Simulation summary

formula, case, functional, remark, A_iso(¹⁷⁷Hf) [MHz], ¹⁷⁷Hf dipolar HFC A_dip (A∥ = A_iso + 2A_dip) [MHz]
monoclinic HfO2, "hydrogen interstitial defect adjacent to an aluminum-for-hafnium substitution, charge -1, spin 1/2, about C1 symmetry, nucleus: Hf with 7 O at 2.06 to 2.28 Å, 3.27 Å from the atom with the most spin", DD-PBE0 on HSE06 geometries, "hardly checked against measurements for such a metal; this charge is never the stable one; the orbital term is left out, and may be large; the isotropic part lacks core polarization", -8.80, 2.76